We ran r2SCAN on BaPt$_{2}$Al$_{2}$ (space group I4/mmm) and found that its energy above competing phases is 27 meV/atom.
We ran r2SCAN on V2WO8 (space group Cm) and found that its energy above competing phases is 17 meV/atom.
When Pb$_{4}$OF$_{6}$ (space group P-43m) is calculated with r2SCAN, the energy above competing phases is 28 meV/atom.
We ran r2SCAN on Ag2Si2O5 (space group Pc) and found that its energy above competing phases is 40 meV/atom.
We ran r2SCAN on LaCoGe$_{3}$ (space group I4mm) and found that its energy above competing phases is -45 meV/atom and its states at Fermi level is 0.35 per eV per atom.
When HgInAsTe (space group R3m) is calculated with PBE, the energy above competing phases is 26 meV/atom.
When LaPd3Al2 (space group P6/mmm) is calculated with r2SCAN, the energy above competing phases is 15 meV/atom and the states at Fermi level is 0.50 per eV per atom.
When LiMg$_{6}$Zn$_{2}$ScO$_{10}$ (space group C2/m) is calculated with r2SCAN, the energy above competing phases is 31 meV/atom.
We ran r2SCAN on Pb$_{2}$GaF$_{7}$ (space group P-1) and found that its energy above competing phases is 12 meV/atom.
We ran r2SCAN on CdZnSnF$_{6}$ (space group P-42$_{1}$m) and found that its energy above competing phases is 58 meV/atom.
We ran r2SCAN on Na2SiTeO6 (space group P-1) and found that its energy above competing phases is 50 meV/atom.
We ran r2SCAN on BaScCu$_{8}$ (space group R3m) and found that its energy above competing phases is 91 meV/atom and its states at Fermi level is 0.54 per eV per atom.
When CaSiSe$_{3}$ (space group P2$_{1}$/c) is calculated with r2SCAN+rVV10, the energy above competing phases is 62 meV/atom.
When ZrCuGe2 (space group P4/nmm) is calculated with r2SCAN, the energy above competing phases is -15 meV/atom and the states at Fermi level is 0.40 per eV per atom.
When CsCu$_{2}$Si (space group P6$_{3}$/mmc) is calculated with r2SCAN+rVV10, the energy above competing phases is 55 meV/atom and the states at Fermi level is 0.43 per eV per atom.